Calculated properties

Q: What does DFT-r2SCAN give for the 197Au Mössbauer parameters of YAuSn (P6₃mc)?
A: The Mössbauer quadrupole splitting of gold is 0.41 mm/s, the main component Vzz of the EFG tensor at Au is 3.89 ×10²¹ V/m² and the EFG asymmetry parameter η at the Au site is 0.00.

Q: What does r²SCAN+rVV10 give for Sc₂TeS₂ (Immm)?
A: The average linear thermal expansion coefficient at 1000 K is 9.6 ppm/K and the average linear thermal expansion coefficient at 1300 K is 9.6 ppm/K.

Task: estimate the DFT-r2SCAN result for LaPtGa₄ (Cmcm).
Answer: main component Vzz of the EFG tensor at Pt 5.71 ×10²¹ V/m² and EFG asymmetry parameter η at the Pt site 0.50

Task: estimate the r²SCAN shifted to the HSE06 gap result for NaFeVS3 (P21/m).
Answer: calculated absorption edge offset above Eg 0.07 eV, direct-transition absorption onset at α = 10 × 10⁴ cm⁻¹ 2.09 eV, coefficient of direct absorption for 589 nm light 12 per μm and theoretical maximum power conversion efficiency of a 0.5 μm thick solar cell from direct absorption 27.6 %

Task: estimate the DFT-HSE06 result for substitutional Si on the Al site adjacent to an O vacancy defect in θ-Al₂O₃.
Answer: (+1/0) CTL above the VBM 5.49 eV, (+1/0) CTL below the CBM 1.08 eV, (0/−1) CTL above the VBM 6.02 eV and (0/−1) CTL below the CBM 0.56 eV

Task: estimate the r²SCAN with HSE06 band edges result for an O vacancy defect in SrNb₂O₆ (P2₁/c) (lattice site 4e (0.25, 0.14, 0.37), growth environment where the defect forms most readily) (remark: further charges may be stable).
Answer: midgap formation energy -1.82 eV

Task: estimate the r²SCAN+rVV10 result for Ca₃Ir (Cmcm).
Answer: main component Vzz of the EFG tensor at Ir 6.16 ×10²¹ V/m², EFG asymmetry parameter η at the Ir site 0.23, magnitude of e²qQ/h at the Ir site 122 MHz and position of the highest-frequency peak in the iridium NQR spectrum 61.3 MHz

Q: What does r²SCAN with spin–orbit coupling give for LaNiRhSi2 (I-4m2)?
A: The magnetocrystalline anisotropy constant is -0.32 MJ/m³ and the E_MCA is -0.086 meV per magnetic atom.

Q: What does r²SCAN with HSE06 band edges give for substitutional Ni on the Mg site in Mg₃HgO₄ (Cmmm) (Wyckoff 2a, (x, y, z) = (0, 0, 0), μi fixed by the compound's decomposition products)?
A: The midgap formation energy is -0.06 eV.

Task: estimate the r²SCAN with spin–orbit coupling result for Mg2CrV3S8 (R-3m).
Answer: magnetocrystalline anisotropy constant 0.18 MJ/m³, E_MCA 0.076 meV per magnetic atom, magnetocrystalline anisotropy field μ₀H_A 1.2 T, magnetic hardness parameter κ 1.22 and upper bound on (BH)_max 30 kJ/m³

Q: What does DFT-r2SCAN give for NiRh₂Ir (P4mm)?
A: The magnitude of e²qQ/h at the Ir site is 94.3 MHz and the position of the highest-frequency peak in the iridium NQR spectrum is 47.1 MHz.

Task: estimate the r²SCAN with spin–orbit coupling result for GdI₃·9H₂O (Pmmn).
Answer: magnetocrystalline anisotropy constant 0.0031 MJ/m³ and E_MCA 0.0075 meV per magnetic atom

Q: What does r²SCAN+rVV10 shifted to the HSE06 gap give for Cs₃Pu₂Cl₈ (P-1)?
A: The direct-transition absorption onset at α = 10 × 10⁴ cm⁻¹ is 0.66 eV and the theoretical maximum power conversion efficiency of a 0.5 μm thick solar cell from direct absorption is 8.5 %.

Q: What does r²SCAN+rVV10 give for Cs₃Bi₃NpSe₈ (R-3m)?
A: The average Bader volume per Cs atom is 38.2 Å3, the average Bader volume per Bi atom is 24.0 Å3, the average Bader volume per Np atom is 20.6 Å3 and the average Bader volume per Se atom is 37.0 Å3.

Q: What does r²SCAN with spin–orbit coupling give for rhombohedral Y₂Fe₁₇ (R-3m)?
A: The orbital moment of Y for c-axis magnetisation is -0.009 μB and the orbital magnetic moment of yttrium with spins along the a axis is -0.007 μB.

Q: What does r²SCAN+rVV10 give for Cs₂IrBr₄Cl₂ (I4/mmm)?
A: The magnitude of ms(Ir) with SOC is 0.10 μB and the total spin magnetic moment with spin-orbit coupling is 0.17 μB per formula unit.